First-principles data

Crystal; Symmetry; Method; Second-order elastic constant C33 [GPa]; Second-order elastic constant C44 [GPa]; Poisson's ratio from the Hill-averaged bulk and shear moduli; Speed of sound (longitudinal, polycrystalline) [km s⁻¹]; Polycrystalline transverse sound velocity [km s⁻¹]; θD from elastic constants [K]
K2MgH2F2; I4/mmm; PBEsol; 47.88; 15.53; 0.238; 5.355; 3.142; 416.8